DFT results

formula	system	method	CQ(⁶⁹Ga) [MHz]	∫(ρ↑ − ρ↓) dV over the atom's Voronoi cell [electrons]
GaN	As–vacancy defect pair (AsN–VGa), charge -2, spin 1/2, about Cs symmetry, nucleus: Ga with 4 N at 1.87 to 2.00 Å, 3.93 Å from the atom with the most spin, mean of 2 alike	DD-PBE0 on HSE06 geometries	-25.6	0.002
monoclinic Ga2O3	vacancy on the Ga sublattice (VGa), charge -1, spin 1, on the Ga site with 4 O at a mean 1.84 Å, about C2h symmetry, nucleus: Ga with 4 O at 1.82 to 1.86 Å, 4.28 Å from the atom with the most spin, mean of 2 alike	DD-PBE0 on HSE06 geometries	15.8	0.000